Simulation summary

alpha-quartz SiO2 in P3221, vacancy of O next to interstitial H, net spin 0 μB at charge +1 and 1 μB at charge 0 | HSE06 (remark: one charge is never the lowest (negative U); from an extrapolated curve; such values missed their lab check) | reorganization energy in charge state 0, from the optimized geometry of charge state +1 3.46 eV
beta-Si$_{3}$N$_{4}$, carbon incorporated on the silicon sublattice (CSi), spin-polarized, total moment 1 μB at charge state -1 and 0 μB at charge state -2 | r2SCAN (remark: one charge is never the lowest (negative U); such values missed their lab check) | reorganization energy in charge state -1, from the optimized geometry of charge state -2 1.96 eV | Huang–Rhys factor S for relaxation in charge state -1 from the geometry of charge state -2 35 | ħΩ (charge -1, -1/-2 configuration coordinate) 52 meV | reorganization energy in charge state -2, from the optimized geometry of charge state -1 1.59 eV | Huang–Rhys factor S for relaxation in charge state -2 from the geometry of charge state -1 19 | ħΩ (charge -2, -1/-2 configuration coordinate) 77 meV